DFT results

[LAK] Mg1 Te2 Zn1 (P3m1), (11-20) plane strained biaxially by +4.5%: strain energy = 30.94 meV/atom, mean in-plane normal stress in the tension-positive convention = 3.270 GPa
[PET-OMat-S (machine-learned potential)] anatase-type SnO₂, (001) plane strained biaxially by +1.2%: strain energy = 2.633 meV/atom, mean in-plane normal stress in the tension-positive convention = 2.463 GPa
[Tersoff (force field)] Ge5 Si9 (R3m), biaxially strained by -4.5% in the (0001) plane, cell otherwise fixed: strain energy = 65.61 meV/atom, mean in-plane normal stress in the tension-positive convention = -12.24 GPa
[SCAN] Te2 W1, 2D sheet, -3% uniaxial strain along the shortest lattice vector: strain energy = 10.73 meV/atom, in-plane uniaxial stress (+ tensile, − compressive) = -3.291 N/m
[MACE-MPA-0 (machine-learned potential)] Bi1 Sb1 (R3m), uniaxial [0001] strain of +4.5% (remark: doubtful: it relaxed to a cell whose proportions differ from the given one's by over 8%): strain energy = 3.565 meV/atom, σ (uniaxial, tension positive) = 0.751 GPa
[GGA-PBEsol] Si7 Sn1 (Cm), uniaxial [100] strain of +1.5%: strain energy = 1.971 meV/atom, σ (uniaxial, tension positive) = 1.964 GPa
[GGA-PBE] Pb8Cd2S5Te5 (Cm), -2% uniaxial strain along [100]: strain energy = 2.233 meV/atom, σ (uniaxial, tension positive) = -1.126 GPa
[r2SCAN+D3(BJ)] cubic CsCdCl₃ (Pm-3m), (001) plane strained biaxially by +1.5%: strain energy = 2.385 meV/atom, mean in-plane normal stress in the tension-positive convention = 1.043 GPa
[r²SCAN] stannite Cu₂CdSnTe₄, (001) plane strained biaxially by +2.4%: strain energy = 5.463 meV/atom, mean in-plane normal stress in the tension-positive convention = 1.270 GPa
[rVV10] Co3 Ir1 Si4 (R3), [0001] axis strained by +2%, remaining dimensions unchanged: strain energy = 5.244 meV/atom, σ (uniaxial, tension positive) = 6.937 GPa
[GGA-PBE] O2 Si1 (P6₄22), (0001) plane strained biaxially by +1.5%: strain energy = 2.748 meV/atom, mean in-plane normal stress in the tension-positive convention = 2.187 GPa
[SevenNet-l3i5 (machine-learned potential)] Al4 Mg1 O8 Zn1 (F-43m), (001) plane strained biaxially by +1.5%: strain energy = 3.239 meV/atom, mean in-plane normal stress in the tension-positive convention = 3.495 GPa
[SevenNet-0 (machine-learned potential)] Li2NbBiO6 (R3), -3% biaxial strain in the (0001) plane, other dimensions held: strain energy = 15.03 meV/atom, mean in-plane normal stress in the tension-positive convention = -6.785 GPa
[PET-MAD-S 1.6 (machine-learned potential)] N2 Nb3 (R-3m), (0001) plane strained biaxially by +2%: strain energy = 6.879 meV/atom, mean in-plane normal stress in the tension-positive convention = 4.551 GPa
[PET-OMAD-S (machine-learned potential)] FeNi2O4 (Fd-3m), +1.6% biaxial strain in the (001) plane: strain energy = 1.679 meV/atom, mean in-plane normal stress in the tension-positive convention = 2.035 GPa
[GFN1-xTB (tight binding)] Ge7 Si5 (Cm), sheared by +4.5% between the [001] and [010] axes: strain energy = 5.140 meV/atom, shear stress = 1.561 GPa
[SevenNet-0 (machine-learned potential)] CsCl-type CuPd, (001) plane strained biaxially by +2%: strain energy = 0.348 meV/atom, mean in-plane normal stress in the tension-positive convention = 0.274 GPa
[PET-MAD-S 1.6 (machine-learned potential)] cubic pyrochlore Y₂Ge₂O₇, uniaxial [111] strain of -1.2%: strain energy = 1.616 meV/atom, σ (uniaxial, tension positive) = -3.893 GPa
[GGA-PBE] WMoO6, sheet, -3% biaxial strain in its plane (remark: doubtful): strain energy = 26.63 meV/atom
[SevenNet-0 (machine-learned potential)] O1 Zr3 (R32), uniaxial [11-20] strain of -1%: strain energy = 0.354 meV/atom, σ (uniaxial, tension positive) = -0.618 GPa
[MACE-MPA-0 (machine-learned potential)] Hf2 Pt1 S5 Se1, 2D sheet, +2% in-plane uniaxial strain perpendicular to the shortest lattice vector, other dimensions fixed: strain energy = 2.335 meV/atom, in-plane uniaxial stress (+ tensile, − compressive) = 1.004 N/m
[LDA] BaCaF4 (P4/mmm), +3% biaxial strain in the (001) plane, other dimensions held: strain energy = 15.84 meV/atom, mean in-plane normal stress in the tension-positive convention = 5.133 GPa
[MACE-MPA-0 (machine-learned potential)] Fe2 Ni1 (C2/m), (001) plane strained biaxially by +1%: strain energy = 0.968 meV/atom, mean in-plane normal stress in the tension-positive convention = 1.268 GPa
[GGA-PBEsol] Al1 In1 N4 Sc2 (C2/m), uniaxial [100] strain of +1.6%: strain energy = 3.054 meV/atom, σ (uniaxial, tension positive) = 5.545 GPa